crystal  space group  theory  result  experiment
Sc3Pt2  P4/mbm  a learned potential, on a structure that the potential relaxed and DFT didn't  MLIP-relaxed volume (no DFT relaxation) 19.34 Å^3/atom; ΔE_f with both energy and relaxation from an ML potential instead of DFT -1.039 eV/atom; MLIP energy above competing phases (MLIP-relaxed structure, no DFT relaxation) 49 meV per atom  -
Li4SiO4  C2  a learned potential, on a structure that the potential relaxed and DFT didn't  MLIP-relaxed volume (no DFT relaxation) 8.98 Å^3/atom; ΔE_f with both energy and relaxation from an ML potential instead of DFT -2.634 eV/atom; MLIP energy above competing phases (MLIP-relaxed structure, no DFT relaxation) 47 meV per atom  Li4SiO4 (P21/m): formation enthalpy = -552.5 kcal/mol (298 K, crystalline, from the elements)
Li4SbO5  P-1  a learned potential, on a structure that the potential relaxed and DFT didn't  MLIP-relaxed volume (no DFT relaxation) 9.43 Å^3/atom; ΔE_f with both energy and relaxation from an ML potential instead of DFT -1.979 eV/atom; MLIP energy above competing phases (MLIP-relaxed structure, no DFT relaxation) 51 meV per atom  -
Bi2HgOF6  C2/c  a learned potential, on a structure that the potential relaxed and DFT didn't  MLIP-relaxed volume (no DFT relaxation) 15.84 Å^3/atom; ΔE_f with both energy and relaxation from an ML potential instead of DFT -1.882 eV/atom; MLIP energy above competing phases (MLIP-relaxed structure, no DFT relaxation) 108 meV per atom  -
MgH10SO8  P1  a learned potential, on a structure that the potential relaxed and DFT didn't  MLIP-relaxed volume (no DFT relaxation) 8.62 Å^3/atom; ΔE_f with both energy and relaxation from an ML potential instead of DFT -1.380 eV/atom  -
RbAg2F7  C2  a learned potential, on a structure that the potential relaxed and DFT didn't  MLIP-relaxed volume (no DFT relaxation) 16.37 Å^3/atom; ΔE_f with both energy and relaxation from an ML potential instead of DFT -1.373 eV/atom; MLIP energy above competing phases (MLIP-relaxed structure, no DFT relaxation) 39 meV per atom  -
Na5Si2BO8  C2  a learned potential, on a structure that the potential relaxed and DFT didn't  MLIP-relaxed volume (no DFT relaxation) 11.06 Å^3/atom; ΔE_f with both energy and relaxation from an ML potential instead of DFT -2.556 eV/atom; MLIP energy above competing phases (MLIP-relaxed structure, no DFT relaxation) 89 meV per atom  -
ZnNH  C2  a learned potential, on a structure that the potential relaxed and DFT didn't  MLIP-relaxed volume (no DFT relaxation) 9.02 Å^3/atom; ΔE_f with both energy and relaxation from an ML potential instead of DFT -0.145 eV/atom; MLIP energy above competing phases (MLIP-relaxed structure, no DFT relaxation) 4 meV per atom  -
Sc2Tl  P4/nmm  a learned potential, on a structure that the potential relaxed and DFT didn't  MLIP-relaxed volume (no DFT relaxation) 23.61 Å^3/atom; ΔE_f with both energy and relaxation from an ML potential instead of DFT -0.307 eV/atom; MLIP energy above competing phases (MLIP-relaxed structure, no DFT relaxation) 72 meV per atom  -
Nb2FeSi2  C2/m  a learned potential, on a structure that the potential relaxed and DFT didn't  MLIP-relaxed volume (no DFT relaxation) 14.15 Å^3/atom; ΔE_f with both energy and relaxation from an ML potential instead of DFT -0.564 eV/atom; MLIP energy above competing phases (MLIP-relaxed structure, no DFT relaxation) 37 meV per atom  -
Ba3Y2Fe3O12  R3  a learned potential, on a structure that the potential relaxed and DFT didn't  MLIP-relaxed volume (no DFT relaxation) 12.83 Å^3/atom; ΔE_f with both energy and relaxation from an ML potential instead of DFT -2.599 eV/atom; MLIP energy above competing phases (MLIP-relaxed structure, no DFT relaxation) 100 meV per atom  -
Gd2OsO7  Cmcm  a learned potential, on a structure that the potential relaxed and DFT didn't  MLIP-relaxed volume (no DFT relaxation) 13.42 Å^3/atom; ΔE_f with both energy and relaxation from an ML potential instead of DFT -2.273 eV/atom; MLIP energy above competing phases (MLIP-relaxed structure, no DFT relaxation) 101 meV per atom  -
FeMoS3O12  R-3  a learned potential, on a structure that the potential relaxed and DFT didn't  MLIP-relaxed volume (no DFT relaxation) 13.07 Å^3/atom; ΔE_f with both energy and relaxation from an ML potential instead of DFT -1.594 eV/atom; MLIP energy above competing phases (MLIP-relaxed structure, no DFT relaxation) 6 meV per atom  -
FeVO3  Pna21  a learned potential, on a structure that the potential relaxed and DFT didn't  MLIP-relaxed volume (no DFT relaxation) 10.52 Å^3/atom; ΔE_f with both energy and relaxation from an ML potential instead of DFT -2.078 eV/atom; MLIP energy above competing phases (MLIP-relaxed structure, no DFT relaxation) 83 meV per atom  -
NaLaTiReO6  P21  a learned potential, on a structure that the potential relaxed and DFT didn't  MLIP-relaxed volume (no DFT relaxation) 11.82 Å^3/atom; ΔE_f with both energy and relaxation from an ML potential instead of DFT -2.740 eV/atom; MLIP energy above competing phases (MLIP-relaxed structure, no DFT relaxation) 41 meV per atom  -
Li2CoO3  I4122  a learned potential, on a structure that the potential relaxed and DFT didn't  MLIP-relaxed volume (no DFT relaxation) 10.54 Å^3/atom; ΔE_f with both energy and relaxation from an ML potential instead of DFT -1.527 eV/atom; MLIP energy above competing phases (MLIP-relaxed structure, no DFT relaxation) 217 meV per atom  -